Sb2SeS2 (space group Pnma) / HSE06+SOC / thermoelectric power of the undoped crystal at 600 K 40 μV/K / thermoelectric power of the undoped crystal at 900 K -47 μV/K
cubic Ca6Ge2O (space group No. 225) / HSE06+SOC / thermoelectric power of the undoped crystal at 600 K -502 μV/K / thermoelectric power of the undoped crystal at 900 K -353 μV/K